With r2SCAN, we obtain for tetragonal AgGaTe₂ in I-42d ([110] axis strained uniaxially by +1%) a mean electron effective mass of 0.08 electron masses.
With PBEsol, we obtain for orthorhombic ordered RbTa₀.₅Nb₀.₅O₃ in Imm2 (shear strain of +3.38% between the [010] and [100] directions) a mean electron effective mass of 0.48 electron masses.